formula & symmetry & case & functional & result \\
\hline
(100)-oriented ScHf$_{3}$C$_{4}$ surface & Pm$\bar{3}$m, no. 221 & - & PBEsol & surface energy 1.93 J/m² \\
Zr$_{3}$Al$_{2}$SiC$_{5}$ & P6$_{3}$mc, no. 186 & - & r²SCAN+rVV10 & shear modulus 136 GPa; Young's modulus 332 GPa \\
HfSe$_{2}$S & P2$_{1}$/m, no. 11 & carriers: both & HSE06 & least vertical distance from the holes' band to the next, near its edge, in HSE06 0.04 eV; contrast between the electrons' and the holes' directions in HSE06 54.9; mean mass of the heavier carrier in HSE06 1.29 mₑ \\
Pd$_{3}$Au$_{2}$Cd & Cmmm, no. 65 & - & r²SCAN & resistivity at 300 K of a square wire 8 nm wide in r2SCAN 20.6 μΩ cm \\